Simulation summary

| formula | space group | case | functional | remark | surface energy γ [J/m²] |
|---|---|---|---|---|---|
| CaPtGeSi2 | I4mm | (100) surface, 10.7 Å film | DFT (PBEsol) | - | 1.00 |
| Ni2SeTe2(001) surface | P-1, no. 2 | 19.9 Å film | DFT (PBEsol) | - | 0.30 |
| LiYF4 | I41/a | (001) surface, 13.3 Å film | vdW-DF-cx | doubtful: it includes the strain energy of another functional's geometry | 0.85 |
| K2HSBr(010) surface | P21/m, no. 11 | 7.2 Å film | HSE06 hybrid DFT | - | 0.21 |
| Al2Se3(110) surface | Imm2, no. 44 | 10.9 Å film | HSE06 hybrid DFT | - | 0.40 |
| Ga3Pt3Mg(10-11) surface | R-3, no. 148 | 11.0 Å film | r2SCAN meta-GGA | - | 1.30 |
| ZnRh2Ge(110) surface | P4/mmm, no. 123 | 6.4 Å film | SevenNet-l3i5 (machine-learned potential) | - | 0.96 |
| YMg6Ca2(11-20) surface | P6/mmm, no. 191 | 13.6 Å film | HSEsol | doubtful: it includes the strain energy of another functional's geometry | 0.89 |
| CuPt2(001) surface | Cmcm, no. 63 | 3.9 Å film | r²SCAN+SOC | - | 2.09 |
| Sn2In2Ag3(110) surface | C2/m, no. 12 | 9.0 Å film | HSE06 hybrid DFT | doubtful: it includes the strain energy of another functional's geometry | 0.40 |
| Ca2Ni2Ge | C2/c | (100) surface, 8.9 Å film | DFT (PBEsol) | - | 1.00 |
| FeNb6As2(10-10) surface | P-62m, no. 189 | 12.2 Å film | r²SCAN+rVV10 | - | 2.05 |
| Hf4TiC5 | I4/m | (100) surface, 3.6 Å film | r2SCAN meta-GGA | - | 2.62 |
| Zn6Mg6Ca(10-11) surface | P6/mmm, no. 191 | 8.4 Å film | PET-OMAD-S (machine-learned potential) | - | 0.86 |
| YLa2Mg(110) surface | P4mm, no. 99 | 10.4 Å film | HSE06 hybrid DFT | doubtful: it includes the strain energy of another functional's geometry | 0.79 |
| LaGaAl3 | I4mm | (100) surface, 4.3 Å film | DFT (PBEsol) | - | 1.14 |